r2SCAN gives Hf₈Ru₃Pd [#123] a density of states within about 0.4 eV of the Fermi energy of 0.849 states/eV per atom, an isotropic shear modulus μ (Hill approximation) of 73.68 GPa, a Hill-averaged Young's modulus of 190.5 GPa, a single-crystal elastic constant C11 of 285.7 GPa, a single-crystal elastic constant C12 of 87.98 GPa and a single-crystal elastic constant C13 of 107.8 GPa.
HSE06 predicts that In₂Ge₃S₃Te₃ [#160] has a density of states within about 0.4 eV of the Fermi energy of 0.168 states/eV per atom.
rVV10 gives ordered Ta₀.₅Nb₀.₅S₂ [#164] (-1% biaxial strain in the (0001) plane) a density of states within about 0.4 eV of the Fermi energy of 0.678 states/eV per atom, an energy relative to the unstrained structure of 2.860 meV per atom and a mean in-plane normal stress in the tension-positive convention of -2.478 GPa.
LDA gives PtMoO4 [P-1] a density of states within about 0.4 eV of the Fermi energy of 0.357 states/eV per atom.
PBEsol predicts that Mg₄La₄Al₃CdIn₄ [#215] has a density of states within about 0.4 eV of the Fermi energy of 0.507 states/eV per atom.
PBEsol gives Zr2TiCo2Si3 [Cmc21] (+1% biaxial strain in the (001) plane) a density of states within about 0.4 eV of the Fermi energy of 0.790 states/eV per atom, an energy relative to the unstrained structure of 3.079 meV per atom and a mean in-plane normal stress in the tension-positive convention of 3.414 GPa.
SCAN gives Ir3Fe3Pd [Cmcm] a density of states within about 0.4 eV of the Fermi energy of 0.870 states/eV per atom and a maximum atom-resolved spin moment of 3.150 μ_B.
rev-vdW-DF2 gives GaAl5N5Sb [P3m1] (+2.25% biaxial strain in the (0001) plane, other dimensions held) a density of states within about 0.4 eV of the Fermi energy of 0.106 states/eV per atom and a mean in-plane normal stress in the tension-positive convention of 7.364 GPa.
LDA predicts that NbVIr₁₀ [#12] has a density of states within about 0.4 eV of the Fermi energy of 0.729 states/eV per atom.
r2SCAN gives NbMo₂O₆ [#136] a density of states within about 0.4 eV of the Fermi energy of 0.336 states/eV per atom.
r2SCAN gives ordered Ti₂MnRh₂AuAl₁.₅Ga₀.₅ [#42] (-1.5% uniaxial strain along [010]) a density of states within about 0.4 eV of the Fermi energy of 0.381 states/eV per atom, an energy relative to the unstrained structure of 2.012 meV per atom and an axial stress under uniaxial loading (tensile positive) of -3.004 GPa.
LDA predicts that NbMo₂O₈ [#12] has a density of states within about 0.4 eV of the Fermi energy of 0.228 states/eV per atom.